Calculated properties

Within HSE06, Pb substituting for Ag in AgIn (P6/mmm) (1 in 18) is found to have a ΔE_sub of 1.0 eV. Within r²SCAN, a substitutional Hf impurity at the Ta site (HfTa) in Mo₂TaTi (P4/mmm, No. 123) (substitution level 1/8) is found to have a ΔE_sub of 0.6 eV. A substitutional Pb impurity at the Mo site (PbMo) (next to 4 Nb and 4 Ta) in Mo₄Nb₃Ta (Pmmm, No. 47) (substitution level 1/16) was studied in GGA-PBEsol, where its ΔE_sub equals 1.8 eV. A substitutional As impurity at the Ru site (AsRu) (site 2 of 2) in nine-layer rhombohedral RuBaO₃ (substitution level 1/6) was studied in PET-OMAD-S (machine-learned potential), where its ΔE_sub equals 0.1 eV. Within rev-vdW-DF2, a substitutional Pt impurity at the Mg site (PtMg) in zincblende MgSe (substitution level 1/27) (remark: doubtful: it includes the strain energy of another functional's geometry) is found to have a ΔE_sub of 4.4 eV. Within r²SCAN, a substitutional Cr impurity at the Ni site (CrNi) in wolframite-type MoNiO₄ (P2/c, No. 13) (substitution level 1/4) (remark: not the ground state) is found to have a ΔE_sub of -2.2 eV. Within GGA-PBEsol, a substitutional Fe impurity at the Ni site (FeNi) (next to 9 Ni and 3 Pt) in Ni₅Pt₃ (C2/m, No. 12) (substitution level 1/15) is found to have a ΔE_sub of -0.5 eV. Within HSE06, a substitutional Zr impurity at the Ta site (ZrTa) in Mo₂NbTa (P4/mmm, No. 123) (substitution level 1/8) is found to have a ΔE_sub of 0.9 eV. A substitutional Cl impurity at the Se site (ClSe) (site 4 of 10) in Nb₃Se₅ (P1, No. 1) (substitution level 1/30) was studied in PET-MAD-S 1.6 (machine-learned potential), where its ΔE_sub equals 0.1 eV. A substitutional Se impurity at the S site (SeS) (site 5 of 8) in Zn₅Hg₂CdS₈ (P3m1, No. 156) (substitution level 1/24) was studied in r²SCAN, where its ΔE_sub equals 0.2 eV. A substitutional Bi impurity at the Se site (BiSe) in IrPS₃Se (P1̄, No. 2) (substitution level 1/6) was studied in rVV10, where its ΔE_sub equals 1.2 eV. Cd substituting for Ge in MgGeP2 (I-42d) (1 in 8) was studied in LDA (remark: doubtful: it includes the strain energy of another functional's geometry), where its ΔE_sub equals 2.0 eV. A substitutional Mn impurity at the Mg site (MnMg) (10-fold site) in SnAuMg₄ (R3̄m, No. 166) (substitution level 1/16) was studied in r²SCAN, where its ΔE_sub equals 0.6 eV. Within GGA-PBEsol, a substitutional Cu impurity at the Au site (CuAu) in AuCo₄Ti (F4̄3m, No. 216) (substitution level 1/4) is found to have a ΔE_sub of 0.4 eV. Within PET-OMat-S (machine-learned potential), a substitutional Cu impurity at the Ru site (CuRu) in RhRu₃ (P6₃/mmc, No. 194) (substitution level 1/18) is found to have a ΔE_sub of 0.6 eV. Within PET-OMat-S (machine-learned potential), a substitutional B impurity at the P site (BP) in IrBaP (P2₁3, No. 198) (substitution level 1/8) is found to have a ΔE_sub of 2.4 eV.